Simulation summary

Calculations on a neutral arsenic-on-indium antisite (As_In) (site 2 of 4) in In4GaAs4Sb [Cm, No. 8] (30-atom supercell, referenced to the pure elements) with r²SCAN+D3(BJ) (remark: doubtful: it includes the strain energy of another functional's geometry) yield a ΔEf of 2.13 eV. Calculations on a neutral sulfur-site vacancy (V_S) (3-fold site) in Sb2S3 [R-3m, No. 166] (35-atom supercell, S-rich conditions) with PBE+D3(BJ) yield a ΔEf of 1.55 eV.